Formula, Symmetry, Functional, Work function φ [eV]
Ti5N2(112) surface, C2/c, r2SCAN, 4.1